Simulation summary

With RPBE at r2SCAN's lattice, we obtain for Bi on Si's site next to C on Si's site in diamond cubic Si in Fd-3m (charge +1, C3v symmetry) an average distance between the defect C and its 3 neighbouring Si atoms in a supercell of 64 lattice sites sampled at a single k-point of 1.988 Å.

Calculations on a C atom (in C5H16NSi, which has no bond to the surface; bonded to 3 H and Si; C-Si 1.86 Å) of reacted SiMe3(NMe2) (turned into C5H16NSi (with H from the slab, with no bond to the surface)) on hydroxylated anatase TiO$_2$ (001) facet with 4.7 singly coordinated OH groups per nm² (adsorbate coverage of 0.78 per nm²) with r2SCAN ΔSCF on r2SCAN+rVV10 geometries (remark: not checked against measurements; the real surface's full reconstruction is left out; other products may be lower) yield a C 1s binding energy shift vs. C bound to 3 H and Si in gas-phase DMATMS of 1.42 eV, a C 1s core-level shift in the initial-state approximation, referenced to C bonded to 3 H and Si in gaseous Me3SiNMe2 of 2.18 eV and a C 1s final-state shift relative to C bonded to 3 H and Si in gas-phase DMATMS of -0.76 eV.

With rev-vdW-DF2//r2SCAN+rVV10, we obtain for the reaction C6H15O3Si* + H2 → Si(nPr)(OMe)3 + H* at a full inhibitor layer of trimethoxy(propyl)silane (bound by Si(nPr)(OMe)3 → SiC6H15O3* + ½ H2; 1.9 per nm²) on bare Ru(0001) (1.57 nm² cell) (remark: r2SCAN+rVV10 missed its lab check on layers' densities and losses; a barrierless path may exist; a higher saddle may lie on the way; the adsorbed molecule has a nearly broken bond; the reference surface relaxed to a lower form) an activation energy from the adsorbed state of -0.01 eV.

With RPBE//rev-vdW-DF2, we obtain for the reaction Ti(N(CH3)2)(Cp)* → Ti(Cp)* + N(CH3)2* on Al-terminated Al3Ti(110) (remark: the program warned about an electronic state) an activation barrier relative to the adsorbed reactant of 0.70 eV.